## Si(CH3)3(N(CH3)2) on Mo(110)
rev-vdW-DF2 results
remark: this method missed its lab check on binding energies
Gibbs adsorption energy within the harmonic approximation at 200 °C and 10 Pa: 0.28 eV
Gibbs adsorption energy within the harmonic approximation at 300 °C and 10 Pa: 0.57 eV
Gibbs adsorption energy within the harmonic approximation at 400 °C and 10 Pa: 0.86 eV

## COOH adsorbed on Si-terminated MnP-type RhSi(011) (axes b < a < c)
r2SCAN+rVV10//rev-vdW-DF2 results
remark: the same calculation in rev-vdW-DF2 missed its lab check
formation energy w.r.t. H2O(g) + CH4(g) + H2(g): 1.23 eV

## monoclinic (P21/c) ZrO2 with Gd on 12.5% of the cation sites and F on 6.25% of the anion sites, stress-free, one quasi-random Zr28Gd4O60F4 cell
HSE results
remark: not checked against measurements
shortest pseudocubic lattice parameter: 5.221 Å
pseudocubic lattice parameter bpc, with apc ≤ bpc ≤ cpc: 5.229 Å
longest pseudocubic lattice parameter: 5.378 Å

## clean (100) surface of TiN, MoF6 adsorbed on a full inhibitor layer of acetic acid (bound by AcOH → C2H3O2* + ½ H2; 5.6 per nm²), 1.78 nm² supercell
rev-vdW-DF2//r2SCAN+rVV10 results
remark: not checked against measurements; its electronic state is in doubt; the adsorbed precursor is ionized, so this holds only at about one per cell
molecular E_ads, negative for exothermic adsorption: -1.41 eV

## near-interfacial Si-site C in the SiO2/4H-SiC(1-100) system, 1.1 Å into the 4H-SiC from interface 1, at a site bonded to 3 C + 1 O
HSE results
remark: one site in one model; this method missed its lab check
isotropic C-13 hyperfine parameter of the atom with the largest spin population, charge -1: 126.8 MHz

## non-crystalline SiO2 with 4.1 surface OH groups per square nanometer, reaction O-H* + HfCp(NMe2)3 → O-Hf(C5H5)(NMe2)2* + HNMe2 (HfCp(NMe2)3 = (cyclopentadienyl)tris(dimethylamido)hafnium) at a full inhibitor layer of methanesulfonic acid (bound by MeSO3H + OH* → CH3SO3* + H2O; 3.4 per nm²), surface cell area 1.45 nm², p = 10 Pa
transition-state theory on rev-vdW-DF2//r2SCAN+rVV10 results
remark: not checked against measurements; from a constrained structure, not a true saddle; one patch of a glass that a learned potential made; the slab has a lower form; with estimated vibrations
log10 of the surface reaction rate constant relative to the adsorbed state, k in s⁻¹, T = 250 °C: -14.1

## Al at the Σ5 CSL twist boundary on the (001) plane of fcc Cu, Cu-site substitution, solute areal density 1.56 nm⁻²
PBEsol + Landauer transport results
remark: the same calculation in r2SCAN missed its lab check on pure metals' clean boundaries; may not be converged
increase in resistance-area product over the clean boundary: 0.008 fΩ m²
AR: 0.168 fΩ m²
⟨R⟩, average electron reflection probability: 15.7 %
specific Landauer conductance (per unit area): 0.9353 ×10¹⁵ S/m²

## the reaction CH3NCH2* → CH3NCH* + H* on Si-terminated C49-TiSi2(021) (axes a < c < b)
harmonic transition-state theory on optB88-vdW//rev-vdW-DF2 results
remark: the same calculation in rev-vdW-DF2 missed its lab check on barriers
base-10 logarithm of the forward reaction rate constant in s⁻¹ at 200 °C: 7.6
base-10 logarithm of the forward reaction rate constant in s⁻¹ at 300 °C: 8.5
base-10 logarithm of the forward reaction rate constant in s⁻¹ at 400 °C: 9.2
log10 of the reverse reaction rate per site in s⁻¹ at unit coverages and 300 °C: 5.8
reactive sticking coefficient at 300 °C (log10): 0.0

## clean cobalt (0001) surface, reaction Hf(NMe2)4 → C8H23HfN4* + H* (by C-H scission; Hf(NMe2)4 = tetrakis(dimethylamido)hafnium) at a full inhibitor layer of butanethiol (bound by BuSH → C4H9S* + ½ H2; 6.1 per nm²), less one molecule per cell,, surface cell area 1.47 nm², p = 10 Pa
transition-state theory on optB88-vdW//r2SCAN+rVV10 results
remark: not checked against measurements; a surface atom is drawn up, over an unknown barrier; from a constrained structure, not a true saddle; the final products' energy is unknown; with estimated vibrations
lg(r_net / s⁻¹) per site, competing pathways excluded, T = 150 °C: -37.5
lg(r_net / s⁻¹) per site, competing pathways excluded, T = 250 °C: -31.4
lg(r_net / s⁻¹) per site, competing pathways excluded, T = 350 °C: -27.2

## Cu-decorated Σ7 (21-30)[0001] STGB of HCP Ru, Ru-site substitution, solute areal density 3.28 nm⁻²
LAK + Landauer transport results
remark: the same calculation in r2SCAN missed its lab check on pure metals' clean boundaries; the solute changed the boundary's structure; may not be converged
increase in resistance-area product over the clean boundary: 0.029 fΩ m²
AR: 0.608 fΩ m²
⟨R⟩, average electron reflection probability: 47.1 %
specific Landauer conductance (per unit area): 0.7750 ×10¹⁵ S/m²

## LuRu (space group Pm-3m), (110) top surface, current along [001], single crystal with fully diffuse surfaces
r2SCAN + a Boltzmann size-effect model results
remark: not checked against measurements; its bulk resistivity comes from a calculation that missed its lab check
electrical resistivity at T = 295 K for a square cross-section interconnect line with 5 nm width: 16.9 μΩ cm
electrical resistivity at T = 295 K for a square cross-section interconnect line with 10 nm width: 11.9 μΩ cm
electrical resistivity at T = 295 K for a square cross-section interconnect line with 20 nm width: 9.36 μΩ cm

## amorphous InGaZnO4 cooled from the melt at 270 K/ps, In atom (neighbours O at 2.05, 2.10, 2.14, 2.16, 2.41 and 2.60 Å; nearest metal Zn at 2.91 Å; 3.26 Å from the defect) at interstitial H (charge +1; as a hydroxyl; nearest metals Zn at 2.3 Å, In at 2.5 Å, Zn at 2.8 Å, In at 2.9 Å and Zn at 3.1 Å)
r2SCAN ΔSCF results
remark: not checked against measurements; a learned potential made the glass; without the cell's charged background, about 0.2 eV higher per unit of positive charge
In 3d XPS binding energy shift vs. the mean over In atoms in the defect-free film: 0.21 eV

## gas-phase dissociation Hf(OMe)3(SMe) → Hf(OMe)3 + SMe
B2GP-PLYP-D3(BJ)//ωB97X-D3(BJ) results
remark: not checked against measurements
ΔE_diss(0 K): 3.93 eV

## wurtzite-structure AlN containing 6.25 at.% magnesium and 2.08 at.% molybdenum relative to total cations, zero stress, one Al44Mg3MoN48 special quasirandom structure (SQS)
HSE results
remark: the same calculation in r2SCAN+rVV10 missed its lab check
basal-plane high-frequency permittivity ε∞,11, 3 ∥ c: 4.29
optical dielectric constant along the c-axis: 4.53

## cubic BAs (space group F-43m), Zn on B's site, charge -1
r²SCAN results
isotropic on-site force constant of Zn: 15.0 eV/Å²

## intermediate that forms as the OH⁻ ion splits the Ge–S bond of an aqueous GeH2(OH)-SGeH3 cluster used to model GeS2, 3 further explicit waters, etchant at 1 mol/L, associative path; at this point: adduct
ωB97M-V/SMD//B3LYP-D4 results
Wiberg bond order between the central Ge and the leaving S: 0.48
intrinsic atomic orbital partial charge on the central germanium atom: 1.01 e
q_IAO(leaving S): -0.71 e